Calculated properties

When PbMn7O12 (Im-3) is calculated with Meep, on r2SCAN, the ER of the wire-grid polarizer (WGP) at 193 nm is 29.8 dB and the transmittance of the wire-grid polariser at a wavelength of 193 nm is 28 %.

We ran Meep, on r2SCAN on CuAsO4 (Cmcm) (gap: HSE06, wavelength: 193, period: 100, width: 30, height: 150) and found that its ER of the wire-grid polarizer (WGP) at 193 nm is 12.1 dB and its transmittance of the wire-grid polariser at a wavelength of 193 nm is 44 %.

We ran Meep, on r2SCAN on SrMg4Ni (Pmma) and found that its ER of the wire-grid polarizer (WGP) at 193 nm is -1.5 dB and its transmittance of the wire-grid polariser at a wavelength of 193 nm is 13 %.

When SrMg4Sn2 (P4_2/mnm) is calculated with Meep, on r2SCAN+rVV10, the ER of the wire-grid polarizer (WGP) at 193 nm is 4.0 dB and the transmittance of the wire-grid polariser at a wavelength of 193 nm is 25 %.

We ran Meep, on r2SCAN+U with the gap of HSE06 on Rb2MoO4 (Pnma) and found that its ER of the wire-grid polarizer (WGP) at 193 nm is 32.6 dB and its transmittance of the wire-grid polariser at a wavelength of 193 nm is 23 %.

We ran Meep, on r2SCAN+rVV10 on Ba2NiZn (R3m) and found that its ER of the wire-grid polarizer (WGP) at 193 nm is 3.7 dB and its transmittance of the wire-grid polariser at a wavelength of 193 nm is 17 %.

When La6Ga11NbO28 (C2) is calculated with Meep, on r2SCAN with the gap of HSE06, the ER of the wire-grid polarizer (WGP) at 193 nm is 10.8 dB and the transmittance of the wire-grid polariser at a wavelength of 193 nm is 52 %.

When Sc4GeN3 (P6_3/mmc) is calculated with Meep, on r2SCAN, the ER of the wire-grid polarizer (WGP) at 193 nm is 28.0 dB and the transmittance of the wire-grid polariser at a wavelength of 193 nm is 28 %.